Cs2Cu2HfS4 (C2/m, No. 12)
functional: DFT-r2SCAN
electron mass (along b): 0.25 m_e
electron mass (at 2° from c): 0.93 m_e
electron mass (at 2° from the normal to the bc plane): 3.0 m_e